Calculated properties

At the GGA-PBEsol level, Ag₉Cu₃Sn₄ (No. 6) (biaxially strained by -4.5% in the (010) plane) shows a cell volume per atom of 16.5 Å³/atom.

At the HSE level, Zr2In (Cmcm) shows a cell volume per atom of 22.5 Å³/atom.